DFT results

## Cd3Zn2S4Te (R3m, No. 160)
r²SCAN results
directionally averaged hole effective mass (harmonic mean): 0.315 m_e

## Al4PAs3 (P-4m2, No. 115)
r²SCAN results
directionally averaged hole effective mass (harmonic mean): 0.290 m_e

## Rb2K2Sr3CaAs4 (Fmm2)
optB88-vdW results
directionally averaged hole effective mass (harmonic mean): 0.844 m_e

## Ga4BSb5 (I-4, No. 82)
GGA-PBEsol results
directionally averaged hole effective mass (harmonic mean): 0.066 m_e
G_VRH: 37.66 GPa
Young's modulus (Voigt–Reuss–Hill average): 93.24 GPa
elastic stiffness coefficient c11: 101.8 GPa
elastic stiffness coefficient c12: 33.77 GPa

## K4H2ClBr (P2/m, No. 10)
r2SCAN+D4 results
remark: doubtful
directionally averaged hole effective mass (harmonic mean): 3.630 m_e

## BaCaMgTe3 (Cmcm, No. 63)
GGA-PBEsol results
directionally averaged hole effective mass (harmonic mean): 0.414 m_e

## Sr2AgAs (R-3m, No. 166)
LAK results
directionally averaged hole effective mass (harmonic mean): 1.738 m_e

## NaCd2GaSe2S2 (Fmm2)
N12 results
directionally averaged hole effective mass (harmonic mean): 0.432 m_e

## NbPtGa (F-43m, No. 216)
LDA (VWN) results
remark: doubtful
directionally averaged hole effective mass (harmonic mean): 0.167 m_e

## LiLa2CuO2Te2 (P-4m2, No. 115)
r²SCAN results
directionally averaged hole effective mass (harmonic mean): 0.529 m_e

## CaAl2Te4 (I422, No. 97)
TASK results
directionally averaged hole effective mass (harmonic mean): 0.540 m_e

## SrYNO (P4/mmm, No. 123)
BLYP results
directionally averaged hole effective mass (harmonic mean): 0.353 m_e